{"formula": "HgPd4Te3", "sg": "Imm2, no. 44", "xc": "DFT-r2SCAN", "density [g/cc]": 9.87, "decomposition energy (negative if stable) [meV per atom]": 26, "E_coh [eV per atom]": 3.29, "total density of states (TDOS) at E_F [per eV per atom]": 0.54}
{"formula": "Cl3Mn", "sg": "C2/m, no. 12", "xc": "r2SCAN+rVV10", "density [g/cc]": 2.91, "decomposition energy (negative if stable) [meV per atom]": -55, "E_coh [eV per atom]": 3.26}
{"formula": "AgGePt4Sc", "sg": "P4/mmm, no. 123", "case": "spin polarisation off", "xc": "DFT-r2SCAN", "density [g/cc]": 14.56, "E_coh [eV per atom]": 5.51, "total density of states (TDOS) at E_F [per eV per atom]": 0.22}
{"formula": "TiMn2Pt", "sg": "F-43m", "xc": "DFT-r2SCAN", "density [g/cc]": 9.67, "E_coh [eV per atom]": 4.69, "total density of states (TDOS) at E_F [per eV per atom]": 0.80}